DFT results

Formula & System & Functional & Result \\
\hline
clean GaN(10$\bar{1}$0) surface & recoil ejection of N from the surface, single trajectory, topmost N bonded to 3 Ga atoms of the slab and given 8.135 eV of kinetic energy along the outward normal, 0.99 nm² supercell, T = 0 K & r²SCAN molecular dynamics & kinetic energy of the N along the normal (at 5.2 fs) 7.00 eV; kinetic energy of the N along the normal (at 11.2 fs) 4.32 eV; kinetic energy of the N along the normal (at 17.76 fs) 2.62 eV; kinetic energy of the N along the normal (at 27.1 fs) 1.86 eV; kinetic energy of the N along the normal (at 37.62 fs) 1.31 eV; kinetic energy of the N along the normal (at 51.27 fs) 0.86 eV \\
clean VN(100) surface & recoil ejection of N from the surface, single trajectory, N bonded to 5 V atoms of the slab and 0.09 Å lower than the highest atom, given 8.088 eV of kinetic energy along the outward normal, 0.67 nm² supercell, T = 0 K & r²SCAN molecular dynamics & kinetic energy of the N along the normal (at 5.2 fs) 7.20 eV; kinetic energy of the N along the normal (at 10.95 fs) 5.23 eV; kinetic energy of the N along the normal (at 16.74 fs) 3.25 eV; kinetic energy of the N along the normal (at 26.14 fs) 1.57 eV; kinetic energy of the N along the normal (at 39.63 fs) 0.82 eV; kinetic energy of the N along the normal (at 56.33 fs) 0.54 eV \\